compound, space group, case, method, remark, result
cobalt monosilicide, Pmmn, -, PBEsol+DMFT, -, largest paramagnetic-state d-shell local moment at long times 0.227 μ_B; maximum instantaneous local moment of a d shell 1.344 μ_B; ratio of the quasiparticle effective mass to the band mass 1.464
NiW₄, I4/m, -, PBEsol+DMFT, -, largest paramagnetic-state d-shell local moment at long times 0.098 μ_B; maximum instantaneous local moment of a d shell 1.079 μ_B; ratio of the quasiparticle effective mass to the band mass 1.104
manganese diboride, P6/mmm, -, PBEsol+DMFT, not the ground state, largest paramagnetic-state d-shell local moment at long times 1.513 μ_B; maximum instantaneous local moment of a d shell 2.298 μ_B
ScNi4Zn, F-43m, -, PBEsol+DMFT, -, largest paramagnetic-state d-shell local moment at long times 0.094 μ_B; maximum instantaneous local moment of a d shell 0.992 μ_B; ratio of the quasiparticle effective mass to the band mass 1.507
WCrZn₂N₄, P3m1, "superlattice, 1/1 stacking", PBEsol+DMFT, -, largest paramagnetic-state d-shell local moment at long times 0.201 μ_B; maximum instantaneous local moment of a d shell 1.888 μ_B; ratio of the quasiparticle effective mass to the band mass 1.365
ZnNi₂Fe₂Ta, P4̄m2, "superlattice, 2/2 stacking", PBEsol+DMFT, -, largest paramagnetic-state d-shell local moment at long times 0.644 μ_B; maximum instantaneous local moment of a d shell 1.866 μ_B; ratio of the quasiparticle effective mass to the band mass 1.724
Pt₆CoFe, Fm3̄m, "superlattice, 1/1 stacking", PBEsol+DMFT, -, largest paramagnetic-state d-shell local moment at long times 2.913 μ_B; maximum instantaneous local moment of a d shell 3.067 μ_B
RuOsN₄, P2/m, "superlattice, 1/1 stacking", PBEsol+DMFT, -, largest paramagnetic-state d-shell local moment at long times 0.085 μ_B; maximum instantaneous local moment of a d shell 1.421 μ_B; ratio of the quasiparticle effective mass to the band mass 1.050
Al₄NiPtAgCo, Pmmm, "superlattice, 1/1 stacking", PBEsol+DMFT, -, largest paramagnetic-state d-shell local moment at long times 0.328 μ_B; maximum instantaneous local moment of a d shell 1.318 μ_B; ratio of the quasiparticle effective mass to the band mass 1.343
AlGa₂Ni₂, P3̄m1, -, PBEsol+DMFT, -, largest paramagnetic-state d-shell local moment at long times 0.027 μ_B; maximum instantaneous local moment of a d shell 0.952 μ_B; ratio of the quasiparticle effective mass to the band mass 1.123
Hf6FeSe2, P-62m, -, PBEsol+DMFT, -, largest paramagnetic-state d-shell local moment at long times 0.213 μ_B; maximum instantaneous local moment of a d shell 1.738 μ_B; ratio of the quasiparticle effective mass to the band mass 1.076
Fe₇Zr₂, C2/m, -, PBEsol+DMFT, -, largest paramagnetic-state d-shell local moment at long times 1.338 μ_B; maximum instantaneous local moment of a d shell 2.168 μ_B; ratio of the quasiparticle effective mass to the band mass 2.617
Pd₂MgSrSi₂, P3̄m1, -, PBEsol+DMFT, -, largest paramagnetic-state d-shell local moment at long times 0.012 μ_B; maximum instantaneous local moment of a d shell 0.671 μ_B; ratio of the quasiparticle effective mass to the band mass 1.005
AgRh₂, P3̄m1, -, PBEsol+DMFT, -, largest paramagnetic-state d-shell local moment at long times 0.182 μ_B; maximum instantaneous local moment of a d shell 1.311 μ_B; ratio of the quasiparticle effective mass to the band mass 1.262
WV₃Zr₂, R3̄m, -, PBEsol+DMFT, -, largest paramagnetic-state d-shell local moment at long times 0.329 μ_B; maximum instantaneous local moment of a d shell 1.925 μ_B; ratio of the quasiparticle effective mass to the band mass 1.223
V2InC, P63/mmc, -, PBEsol+DMFT, -, largest paramagnetic-state d-shell local moment at long times 0.169 μ_B; maximum instantaneous local moment of a d shell 1.822 μ_B; ratio of the quasiparticle effective mass to the band mass 1.235
AuCuNi₄, P3̄m1, "superlattice, 1/1 stacking", PBEsol+DMFT, -, largest paramagnetic-state d-shell local moment at long times 0.372 μ_B; maximum instantaneous local moment of a d shell 1.027 μ_B; ratio of the quasiparticle effective mass to the band mass 2.502
PtPdFeMg, Pmmm, "superlattice, 1/1 stacking", PBEsol+DMFT, -, largest paramagnetic-state d-shell local moment at long times 2.804 μ_B; maximum instantaneous local moment of a d shell 2.925 μ_B
V3Al, Pm-3n, -, PBEsol+DMFT, -, largest paramagnetic-state d-shell local moment at long times 0.459 μ_B; maximum instantaneous local moment of a d shell 1.942 μ_B; ratio of the quasiparticle effective mass to the band mass 1.414
Mo₂MnMgO₈, P1̄, "superlattice, 2/2 stacking", PBEsol+DMFT, not the ground state, largest paramagnetic-state d-shell local moment at long times 4.731 μ_B; maximum instantaneous local moment of a d shell 4.760 μ_B
MnCu5, Amm2, -, PBEsol+DMFT, not the ground state, largest paramagnetic-state d-shell local moment at long times 3.502 μ_B; maximum instantaneous local moment of a d shell 3.644 μ_B
Mn₂HfAs₂, I4/mmm, -, PBEsol+DMFT, -, largest paramagnetic-state d-shell local moment at long times 0.455 μ_B; maximum instantaneous local moment of a d shell 1.936 μ_B; ratio of the quasiparticle effective mass to the band mass 1.475
Ni₃Pd, P6₃/mmc, -, PBEsol+DMFT, -, largest paramagnetic-state d-shell local moment at long times 0.471 μ_B; maximum instantaneous local moment of a d shell 1.045 μ_B; ratio of the quasiparticle effective mass to the band mass 2.805
MoS2, R-3m, -, PBEsol+DMFT, -, largest paramagnetic-state d-shell local moment at long times 0.059 μ_B; maximum instantaneous local moment of a d shell 1.763 μ_B; ratio of the quasiparticle effective mass to the band mass 1.086